When the reaction Ru(EtCp)2 → Ru(EtCp)* + EtCp* (Ru(EtCp)2 = bis(ethylcyclopentadienyl)ruthenium) at a full inhibitor layer of aniline (bound by aniline → C6H6N* + H*; 2.7 per nm²), less one molecule per cell, on bare amorphous Al2O3 (1.11 nm² cell, gas at 10 Pa) is calculated with transition-state theory on r²SCAN+rVV10 (remark: not checked against measurements; an unconfirmed saddle; crowded by its periodic images; one patch of a glass that a learned potential made; the product can fall back, so it assumes a further step that takes 1 s; with estimated vibrations), the log10 of the net rate per site in s⁻¹, ignoring competing reactions (150 °C) is -44.3, the log10 of the net rate per site in s⁻¹, ignoring competing reactions (250 °C) is -38.2 and the log10 of the net rate per site in s⁻¹, ignoring competing reactions (350 °C) is -34.3.

When the reaction [C4H9S]* + Cu(hfac)2 → hfac* + [C4H9S]Cu(hfac) (Cu(hfac)2 = bis(hexafluoroacetylacetonato)copper) at a full inhibitor layer of butanethiol (bound by BuSH → C4H9S* + ½ H2; 6.1 per nm²), less one molecule per cell, on clean copper (111) surface (supercell area 1.48 nm², p$_{gas}$ = 10 Pa) is calculated with transition-state theory on r²SCAN+rVV10 (remark: not checked against measurements; a surface atom is drawn up, over an unknown barrier; from a constrained structure, not a true saddle; the adsorbed precursor is ionized, so this holds only at about one per cell; the separated products may be too high; with estimated vibrations), the log10 of the net rate per site in s⁻¹, ignoring competing reactions (150 °C) is -16.9, the log10 of the net rate per site in s⁻¹, ignoring competing reactions (250 °C) is -13.9 and the log10 of the net rate per site in s⁻¹, ignoring competing reactions (350 °C) is -11.8.